MS-PBEl gives CsCuS (space group Cmcm) a formation energy of -0.75 eV atom⁻¹.
r2SCAN predicts that Ba6In4AsP7 (space group P1) has a formation energy of -1.04 eV atom⁻¹.
r2SCAN+D3(BJ) gives CdZnGa6 (space group P4/mmm) (remark: doubtful: it includes the strain energy of another functional's geometry) a formation energy of 0.14 eV atom⁻¹.
HSE06 gives FePb2 (space group Fmmm) a formation energy of 0.21 eV atom⁻¹.
rVV10 gives Zr2SSeTe2 (space group P3m1) a formation energy of -1.00 eV atom⁻¹.
HSE06 gives Be2CuGaSe4 (space group I-42m) a formation energy of -0.76 eV atom⁻¹.
MS-PBEl predicts that Zr2Nb2VN5 (space group P3m1) has a formation energy of -1.10 eV atom⁻¹.
BLYP predicts that Zr3BC3 (space group P4/mmm) has a formation energy of -0.86 eV atom⁻¹.
r2SCAN gives Ti4C3 (space group C2/m) a formation energy of -0.89 eV atom⁻¹.
r2SCAN+D3(BJ)-ATM+SOC gives CsMgAgS2 (space group Cmme) a formation energy of -1.25 eV atom⁻¹.
RPA@r2SCAN gives GaBF4 (space group I-42m) a formation energy of -2.58 eV atom⁻¹.
PBEsol gives InGa3P2Sb2 (space group P-4m2) a formation energy of -0.17 eV atom⁻¹.
HSE06 predicts that CsRbOsO4 (space group I-4) has a formation energy of -1.32 eV atom⁻¹.
BLYP predicts that ZrAuGe2 (space group P4/nmm) has a formation energy of -0.29 eV atom⁻¹.
HSE06 predicts that BaGe2O3 (space group Imma) has a formation energy of -1.84 eV atom⁻¹.
r2SCAN+D4 predicts that BiSb3Te4S2 (space group Pm) (remark: doubtful: it includes the strain energy of another functional's geometry) has a formation energy of -0.24 eV atom⁻¹.
PET-MAD-S 1.6 (machine-learned potential) predicts that LuTiN2 (space group R-3m) has a formation energy of -1.99 eV atom⁻¹.
rSCAN gives NiCuSn4 (space group P4/mmm) (remark: doubtful: it includes the strain energy of another functional's geometry) a formation energy of -0.01 eV atom⁻¹.
LDA gives Zr2Pt2GeSi (space group R3m) (remark: doubtful: it includes the strain energy of another functional's geometry) a formation energy of -1.05 eV atom⁻¹.
HSE06 gives HfZr3N4 (space group Pm-3m) (remark: doubtful: it includes the strain energy of another functional's geometry) a formation energy of -1.83 eV atom⁻¹.
HSE06 predicts that VNbSiGe (space group Pmm2) has a formation energy of -0.30 eV atom⁻¹.
HSE06 predicts that NaAuH2 (space group R-3m) has a formation energy of -0.20 eV atom⁻¹.
PET-OMAD-S (machine-learned potential) predicts that AuCuHgSnS4 (space group I-4) has a formation energy of -0.23 eV atom⁻¹.
PBEsol predicts that Sc4Te5Se (space group C2) has a formation energy of -1.26 eV atom⁻¹.